Calculated properties

formula & space group & system & method & remark & result \\
\hline
TaSSe & - & bromine substitutional on sulfur (Br$_\text{S}$) in a sheet, on 1 of 12 sublattice sites & DFT (r2SCAN) & doubtful & electron work function 5.66 eV \\
Ba$_{6}$Au$_{2}$Al(100) surface & Fmmm & 8.5-Å-thick slab & DFT (LDA) & - & electron work function 1.47 eV \\
TaSn3TeS5Se2 & Pm & - & r2SCAN+rVV10 & - & average S nearest-neighbor distance 2.524 angstrom; average Te nearest-neighbor distance 2.849 angstrom \\
Hf2PtSe4Te2 & Cm & sheet, 1 layer & rVV10 & - & ΔH$_{f}$ -0.67 eV/atom \\
Li$_{2}$ClBr & P-4m2 & neutral bromine vacancy defect (Vac$_\text{Br}$), pure-element reservoirs, 32-atom supercell & PBEsol+D3(BJ) & doubtful: it includes the strain energy of another functional's geometry & energy of formation 4.78 eV \\
TiCrIr6 & P-6m2, No. 187 & Au_Ir (site 2 of 2), on 1 of 18 sublattice sites & DFT (r2SCAN) & - & substitutional energy 1.35 eV \\
Zn$_{6}$TeSe$_{5}$ & C2 & - & DFT (r2SCAN) & - & median photon energy of the optical transitions 4.753 eV; ΔE$_{mix}$ vs. P6422 ZnTe and P6422 ZnSe 14.96 meV per atom \\
Na$_{3}$TeF & Pm-3m & iodine substitutional on tellurium (I$_\text{Te}$), on 1 of 8 sublattice sites & r2SCAN+D4 & doubtful: it includes the strain energy of another functional's geometry & substitutional energy 1.60 eV \\